crystal & space group & functional & density [g/cm³] & energy above the convex hull of competing phases [meV/atom] & cohesive energy (E$_{coh}$) [eV per atom] & electronic density of states at the Fermi level N(E$_F$) [per eV per atom] \\
\hline
B$_2$Mo$_5$P & I4/mcm, #140 & DFT (PBE) & 8.85 & 6 & 6.37 & 0.66 \\